Rb2KBP2 in C2/c / r2SCAN + spin-orbit coupling / valence-band spin-splitting energy 0.00 meV / valence-band linear Rashba/Dresselhaus spin-splitting coefficient 0.00 eV Å / magnitude of the conduction-band spin splitting 0.00 meV / linear spin-splitting coefficient of the conduction band 0.00 eV Å
Lu3Au3Sb4 in I-43d / r2SCAN + spin-orbit coupling / valence-band spin-splitting energy 2 meV / magnitude of the conduction-band spin splitting 0.00 meV
ZnBa2F6 in Cmce, orthorhombic / r2SCAN + spin-orbit coupling / valence-band spin-splitting energy 0.00 meV / valence-band linear Rashba/Dresselhaus spin-splitting coefficient 0.00 eV Å / magnitude of the conduction-band spin splitting 0.00 meV / linear spin-splitting coefficient of the conduction band 0.00 eV Å
La5Sr3Li3O12 in Pm, monoclinic / r2SCAN + spin-orbit coupling / valence-band spin-splitting energy 0.00 meV / magnitude of the conduction-band spin splitting 0.00 meV
Ca3PdP2 in Pnma / r2SCAN + spin-orbit coupling / valence-band spin-splitting energy 0.00 meV / valence-band linear Rashba/Dresselhaus spin-splitting coefficient 0.00 eV Å / magnitude of the conduction-band spin splitting 0.00 meV / linear spin-splitting coefficient of the conduction band 0.00 eV Å
Pb3Ag2Br8 in C2/m, monoclinic / r2SCAN + spin-orbit coupling / valence-band spin-splitting energy 0.00 meV / valence-band linear Rashba/Dresselhaus spin-splitting coefficient 0.00 eV Å / magnitude of the conduction-band spin splitting 0.00 meV / linear spin-splitting coefficient of the conduction band 0.00 eV Å
In2Ba3TeO9 in P-3m1, trigonal / r2SCAN + spin-orbit coupling / valence-band spin-splitting energy 0.00 meV / valence-band linear Rashba/Dresselhaus spin-splitting coefficient 0.00 eV Å / magnitude of the conduction-band spin splitting 0.00 meV / linear spin-splitting coefficient of the conduction band 0.00 eV Å
CaBe(PO4)F in P21/c / r2SCAN + spin-orbit coupling / valence-band spin-splitting energy 0.00 meV / valence-band linear Rashba/Dresselhaus spin-splitting coefficient 0.00 eV Å / magnitude of the conduction-band spin splitting 0.00 meV / linear spin-splitting coefficient of the conduction band 0.00 eV Å